Within r2SCAN meta-GGA, the (100) facet of tetragonal KInTe$_{2}$ in I4/mcm, No. 140 is found to have a surface energy per unit area of 0.19 J/m².
Within r2SCAN meta-GGA, the (10$\bar{1}$) facet of monoclinic K$_{2}$Bi$_{8}$Se$_{13}$ in C2/m, No. 12 is found to have a surface energy per unit area of 0.30 J/m².